First-principles data

When the (11$\bar{2}$0) surface plane of WC-type hafnium monosulfide (P$\bar{6}$m2) (10.1 Å thick layer) is calculated with WC (remark: doubtful: it includes the strain energy of another functional's geometry), the surface energy is 2.14 J/m2.
When a selenium dopant on a bromine site (Se$_\text{Br}$) in Tl$_2$PdCl$_3$Br (Amm2) (1 in every 4 substituted) is calculated with mBEEF (remark: doubtful: it includes the strain energy of another functional's geometry), the substitution energy is 1.84 eV.